{"compound": "O vacancy defect near the polar-face SiO₂/4H-SiC interface, model no. 3", "system": "d = 0.8 Å into a-SiO₂ from interface 1, 4H-SiC(0001) Si face / a-SiO₂, 2 Si nearest neighbors", "method": "HSE06", "remark": "one site in one model; a metastable level; this method missed its lab check; includes rebonding", "vertical level above valence band of 4H-SiC (charge +2 to +1) [eV]": 1.85, "relaxation energy after the vertical transition (charge +2 to +1) [eV]": 1.21, "mass-weighted displacement ΔQ between the charge states (+2/+1) [amu^½ Å]": 12.0}